{"compound": "CsK3Cu3Ag", "space_group": "Pmm2", "method": "HSE06", "calculated band-gap energy [eV]": 0.0}
{"compound": "Ra2ZrSnO6", "space_group": "Fm-3m, no. 225", "system": "+2% equibiaxial strain in (001)", "method": "LC-ωPBE", "calculated minimum direct band gap [eV]": 10.89}
{"compound": "MnCo3Ga4", "space_group": "P4/mmm", "method": "HSE06", "mean density of states in a window of roughly ±0.2 eV centred on E_F [states/eV per atom]": 0.295, "spin polarization near the Fermi level [%]": -27.46, "largest on-site spin moment [μ_B]": 4.262}
{"compound": "MoPt4", "space_group": "I4/m", "method": "PET-OMat-S (machine-learned potential)", "remark": "without LO-TO splitting", "highest optical phonon frequency at Γ [cm⁻¹]": 166}
{"compound": "H4NF", "space_group": "P63mc, no. 186", "method": "MS1", "calculated minimum direct band gap [eV]": 6.666}
{"compound": "Fr2Au6SeS3", "space_group": "Cm", "method": "r²SCAN", "polycrystalline longitudinal elastic wave velocity v_l [km s⁻¹]": 1.512, "shear sound speed (polycrystalline) [km s⁻¹]": 0.782, "Debye temperature derived from elastic moduli [K]": 82.74}
{"compound": "Rh2Pt", "space_group": "Immm, no. 71", "method": "vdW-DF", "calculated band-gap energy [eV]": 0.0}
{"compound": "Ni2B", "space_group": "I4/mcm", "system": "at 6 GPa", "method": "LDA", "mean density of states in a window of roughly ±0.2 eV centred on E_F [states/eV per atom]": 0.595}
{"compound": "ZrNi2Cu3", "space_group": "Cmmm, no. 65", "method": "HSE06", "calculated band-gap energy [eV]": 0.0}
{"compound": "TiTaSi2", "space_group": "Immm", "method": "RPA@r²SCAN", "remark": "doubtful: it includes the strain energy of another functional's geometry", "formation energy [eV per atom]": -0.3}
{"compound": "SnO", "space_group": "P63mc, no. 186", "method": "vdW-DF2", "lowest zone-center optical phonon frequency (negative if imaginary) [cm⁻¹]": 19.70}
{"compound": "SnC", "space_group": "Cm, no. 8", "method": "PBEsol", "average volume per atom [Å³ per atom]": 16}
{"compound": "BaMgF2", "space_group": "R-3m", "method": "PET-MAD-S 1.6 (machine-learned potential)", "bulk elastic modulus [GPa]": 49}
{"compound": "Zr3S2Se2Te2", "space_group": "P3m1", "method": "r²SCAN+rVV10", "mean density of states in a window of roughly ±0.2 eV centred on E_F [states/eV per atom]": 0.177}
{"compound": "RbKBaSnI6", "space_group": "R3, no. 146", "method": "AM05", "orientationally averaged effective hole mass (harmonic average) [m_e]": 1.152}
{"compound": "ordered Cd0.2Hg0.8S0.8Se0.2", "space_group": "R3m, no. 160", "method": "B3PW91", "calculated minimum direct band gap [eV]": 0.716}